Computed values

| formula | symmetry | system | method | remark | computed band gap [eV] | observed |
|---|---|---|---|---|---|---|
| Rb₂CuAuCl₂Br₄ | I4/mmm | pressure: 0.5 GPa | HSE06 | doubtful: two programs disagree under PBEsol | 1.11 | - |
| AuIn2 | Fm-3m | +1.5% biaxial strain in the (110) plane | HSE06 | - | 0.00 | unstrained AuIn2 (Fm-3m): band gap = 0 eV (a metal, no gap) |
| AgSbSe | Pnma | uniaxially strained by -0.8% along [001] | B3LYP | doubtful: the run may have ended in a false, metastable or unconverged electronic or spin state | 0.26 | - |
| C₄H₇BrINS₂ | Cc | - | r²SCAN | - | 2.70 | - |
| Hf₂RuPdAs₂ | I-42d | - | evGW0@PBEsol | - | 0.48 | - |
| V₃S₅Se | P3m1 | - | r²SCAN+D3(BJ) | - | 0.00 | - |
| BaMgAg2Ta2O8 | P-3 | - | B1WC | - | 3.62 | - |
| Li₁₂As₂BiP | Imm2 | uniaxially strained by -3.6% along [010] | PBE0-1/3 | - | 1.91 | - |
| Ga3Se3S | R-3m | - | HSE06 | - | 0.00 | - |
| ZrTi5AlAs2 | Amm2 | on the lattice of Hf5ZrAlAs2 | r²SCAN+SOC | - | 0.00 | - |
| InYPo2 | R-3m | - | HSE06 | - | 0.00 | - |
| AuTaS₃ | Cmcm | - | HSE06 | doubtful | 0.36 | - |
| TlCrO₂Cl₂ | Pmm2 | ferromagnetically ordered | HSE06 | - | 2.57 | - |
| Sn₅Ge₃O₈ | P4mm | ε_biax = +1.5% in the (001) plane, all other strains zero | LDA | - | 0.45 | - |
| GdLiS₂ | R-3m | lattice fixed to that of GdInS₂ | revPBE0 | doubtful: the k-points may have missed a band edge, or a crossing of bands | 3.64 | - |
| CdHg2Zn2Te5 | R3m | - | M06-HF | - | 5.69 | - |
| CdGePAs | I2₁2₁2₁ | - | PBEsol | - | 0.25 | - |
| SrBr₂ | R-3m | - | LDA (VWN) | - | 4.00 | - |
| BaSrCdLaTe₄ | P2/m | - | r²SCAN+SOC | - | 0.00 | - |
| SrGa2 | P6/mmm | +1.5% uniaxial strain along [1-100] | PBEsol+D3(BJ) | - | 0.00 | - |
| ScZrTaO₆ | P4₂nm | pressure: 15 GPa | DD-RSH-CAM | - | 6.08 | - |
| KYbBr₃ | Pm-3m | ε_biax = +1.5% in the (111) plane, all other strains zero | ωB97X | 4f levels left out | 9.28 | - |
| HfSiO₄ | Cmmm | under biaxial strain of -1.2% in the (010) plane | vdW-DF3-opt2 | - | 2.01 | unstrained HfSiO4 (amorphous): band gap = 6.0 eV |
| CBr2Se4 | Pna21 | - | r²SCAN0 | - | 2.94 | - |
| CrWN₂ | Pmm2 | ε_biax = +1.6% in the (001) plane, all other strains zero | AM05 | - | 0.00 | - |
| Cd3Y4Fe2 | P2/m | spins ferromagnetic | HISS | - | 0.00 | - |
| AlScPt₂Ga₂ | P-3m1 | lattice fixed to that of MgScPt₂Ga₂ | SCAN | - | 0.00 | - |
| VW₃O₈ | Pmmn | - | PBEsol | - | 0.00 | - |
| LiGe₂P₃ | Cm | - | HSE06 | doubtful | 0.23 | - |
| double perovskite Sr2AlTaO6 | Fm-3m | -2% uniaxial strain along [110] | HSE06 | - | 4.68 | - |
| Mg₁₀N₄SeS₃ | P1 | - | HSE12s+SOC | - | 2.44 | - |
| Mg2Sc6O | Fm-3m | at 3 GPa | WC | - | 0.00 | - |